Calculations on gaseous ZrCl(OH) (name: chloro(hydroxo)zirconium) with ωB97M-V//ωB97X-D3(BJ) (remark: a ground state's spin is unsure) yield a lowest-energy spin multiplicity of 3. Calculations on gaseous TiF2Cl⁻ (anion of: chlorodifluorotitanium) with ωB97M-V//ωB97X-D3(BJ) (remark: a ground state's spin is unsure) yield a lowest-energy spin multiplicity of 3. With ωB97M-V//PBE0-D3(BJ), we obtain for gaseous Cu(hfac)2(NCMe) (NCMe: acetonitrile, hfac: hexafluoroacetylacetonato) a spin multiplicity 2S+1 of the electronic ground state of 2. With ωB97M-V//PBE0-D3(BJ), we obtain for gaseous RuCpH(CO)2 a spin multiplicity 2S+1 of the electronic ground state of 1. Calculations on gaseous SnMe with ωB97M-V//PBE0-D3(BJ) (remark: spin-orbit coupling is treated only roughly) yield a spin multiplicity 2S+1 of the electronic ground state of 2. Calculations on gaseous Pt(O2CH) (name: (formato)platinum) with ωB97M-V//ωB97X-D3(BJ) yield a lowest-energy spin multiplicity of 2. With ωB97M-V//ωB97X-D3(BJ), we obtain for gaseous RhO(acac)(CO) (acac: acetylacetonate) a 2S+1 (ground state) of 3. With ωB97M-V//PBE0-D3(BJ), we obtain for gaseous IrCp(CO)(CNMe) (CNMe: methyl isocyanide) a spin multiplicity 2S+1 of the electronic ground state of 1. With ωB97M-V//ωB97X-D3(BJ), we obtain for gaseous MoO(CH3)Cl2 a 2S+1 (ground state) of 2. Calculations on gaseous Ir(CNMe)⁻ (anion of: (methyl isocyanide)iridium) with ωB97M-V//ωB97X-D3(BJ) yield a lowest-energy spin multiplicity of 1. With ωB97M-V//ωB97X-D3(BJ), we obtain for gaseous SnFI (name: fluoroiodotin) a lowest-energy spin multiplicity of 1. With ωB97M-V//PBE0-D3(BJ), we obtain for gaseous ZrH2 (remark: a ground state's spin is unsure) a spin multiplicity 2S+1 of the electronic ground state of 3. Calculations on gaseous Ru(cyclo[C(CH2CH2)CHCHCHCH])(dmpd) (dmpd: 2,4-dimethylpentadienyl) with ωB97M-V//ωB97X-D3(BJ) yield a 2S+1 (ground state) of 2. Calculations on gaseous BMe2(NH3)⁻ (in loosely held pieces, anion of: amminedimethylboron) with ωB97M-V//ωB97X-D3(BJ) (remark: the ion is at best metastable) yield a lowest-energy spin multiplicity of 1. Calculations on gaseous CrBr4⁺ (cation of: chromium tetrabromide) with ωB97M-V//ωB97X-D3(BJ) (remark: a ground state's spin is unsure) yield a lowest-energy spin multiplicity of 2. Calculations on gaseous Cr(PF3)3 with ωB97M-V//PBE0-D3(BJ) (remark: a ground state's spin is unsure) yield a spin multiplicity 2S+1 of the electronic ground state of 5.